Task: estimate the rev-vdW-DF2//r2SCAN+rVV10 result for tetrakis(dimethylamido)hafnium adsorbed on a full inhibitor layer of ethanol (bound by EtOH → C2H5O* + ½ H2; 5.7 per nm²), less one molecule per cell, on bare Ru(0001) surface (1.57 nm² supercell) (remark: not checked against measurements; the inhibitors move aside, over an unknown barrier).
Answer: E_ads of the molecule (negative = bound) -0.27 eV

Task: estimate the HSE06-D3(BJ)//r2SCAN+rVV10 result for RuO4 adsorbed on a full inhibitor layer of methanesulfonic acid (bound by MeSO3H + OH* → CH3SO3* + H2O; 3.4 per nm²), less one molecule per cell, on amorphous SiO2 with 4.1 OH per nm² (1.45 nm² cell) (remark: not checked against measurements; one patch of a glass that a learned potential made; the slab has a lower form).
Answer: E_ads of the molecule (negative = bound) -0.63 eV

Task: estimate the optB88-vdW//r2SCAN+rVV10 result for pentanenitrile adsorbed on bare W(110) surface (1.13 nm² supercell) (remark: not checked against measurements).
Answer: E_ads of the molecule (negative = bound) -3.53 eV

Q: What does ωB97M-V//r2SCAN+rVV10 give for H2O adsorbed on a full inhibitor layer of benzotriazole (bound by benzotriazole + NH2* → C6H4N3* + NH3; 3.4 per nm²) on amorphous Si3N4 with 4.3 NH2 and 4.3 NH per 100 Å² of surface (1.16 nm² supercell) (remark: r2SCAN+rVV10 missed its lab check on layers' densities and losses; one patch of a glass that a learned potential made; the slab has a lower form)?
A: The E_ads of the molecule (negative = bound) is -0.60 eV.

Task: estimate the rev-vdW-DF2//r2SCAN+rVV10 result for tricarbonyl(1,3-cyclohexadiene)ruthenium adsorbed on a full inhibitor layer of acetic acid (bound by AcOH → C2H3O2* + ½ H2; 5.6 per nm²) on bare TiN(100) slab (1.78 nm² supercell) (remark: not checked against measurements; its electronic state is in doubt).
Answer: E_ads of the molecule (negative = bound) -0.29 eV

Task: estimate the rev-vdW-DF2//r2SCAN+rVV10 result for HfI4 adsorbed on a full inhibitor layer of pyridine (bound by pyridine → C5H4N* + ½ H2; 4.7 per nm²) on bare Cu(111) surface (1.48 nm² supercell) (remark: not checked against measurements).
Answer: E_ads of the molecule (negative = bound) -0.57 eV

Task: estimate the rev-vdW-DF2//r2SCAN+rVV10 result for MoCl5 adsorbed on a full inhibitor layer of acetylacetone (enol) (bound by Hacac → C5H7O2* + ½ H2; 3.3 per nm²), less one molecule per cell, on bare Mo(110) surface (1.54 nm² supercell) (remark: not checked against measurements).
Answer: E_ads of the molecule (negative = bound) -2.92 eV

Task: estimate the rev-vdW-DF2//r2SCAN+rVV10 result for tetrakis(tert-butoxo)hafnium adsorbed on a full inhibitor layer of butylphosphonic acid (bound by BuPO3H2 + OH* → PC4H10O3* + H2O; 3.3 per nm²), less one molecule per cell, on amorphous HfO2 with 6.7 OH/nm² (1.19 nm² supercell) (remark: not checked against measurements; crowded by its periodic images; one patch of a glass that a learned potential made).
Answer: E_ads of the molecule (negative = bound) -1.07 eV

Task: estimate the optB88-vdW//r2SCAN+rVV10 result for (2,4-dimethylpentadienyl)(ethylcyclopentadienyl)ruthenium adsorbed on amorphous Al2O3 with 7.2 OH/nm² (1.11 nm² supercell) (remark: not checked against measurements; one patch of a glass that a learned potential made; the slab has a lower form).
Answer: E_ads of the molecule (negative = bound) -1.43 eV

Q: What does rev-vdW-DF2//r2SCAN+rVV10 give for HfCl4 adsorbed on 4H-SiC(0001) slab with every top-layer silicon atom terminated by one hydrogen atom (0.98 nm² supercell) (remark: not checked against measurements; on the hexagonally stacked one of this polytype's two terraces)?
A: The E_ads of the molecule (negative = bound) is -0.31 eV.